Computed values

a (110)-oriented Li8Pb3 surface (space group C2/m) (4.0 Å film) was studied in DFT-PBEsol, where its density of states within about 0.2 eV of the Fermi level equals 0.245 states/eV per atom. Within hybrid DFT (HSE06), tin replacing indium (Sn_In) in a sheet of In2Po5 (1 in 10) is found to have a work function of 4.3 eV. Within HSE06+BSE, a (010)-oriented CsSnF2Br surface (space group Cm) (3.6 Å film) is found to have a binding energy of the lowest direct exciton of 2.224 eV and an energy of the lowest bright exciton of 1.737 eV. Within DFT (r2SCAN), tetragonal perovskite barium titanate is found to have a lattice constant a of 3.981 Å and a lattice constant c of 4.085 Å. When it is measured, a = 3.994, c = 4.022 Å (tetragonal, polycrystal, X-ray diffraction).